[r2SCAN+rVV10] monolayer WSSe (Se side down) on NbS2: unrelaxed W_sep = 0.347 J m⁻², interface distance d = 3.30 angstrom, contact work function = 6.29 eV, vacuum level (VL) shift due to the added sheet = -0.316 eV
[r2SCAN+rVV10] Pm-3m NbO(100) on Fm-3m Co2MnSn(100): work of separation = 5.81 J m⁻², smallest cross-interface atomic separation = 1.97 angstrom, work function difference (film minus the substrate) = -0.920 eV
[r2SCAN+rVV10 with HSE06 band edges] P-3m1 SrMg2As2(0001) on Cmcm BaZnOS(001): valence band step from the substrate to the film = 0.220 eV, conduction band step from the substrate to the film = -1.30 eV
[r2SCAN+rVV10] Im-3m Na(100) on Pm-3m LuMg(100): work of separation = 0.877 J m⁻², smallest cross-interface atomic separation = 3.48 angstrom, work function difference (film minus the substrate) = -0.584 eV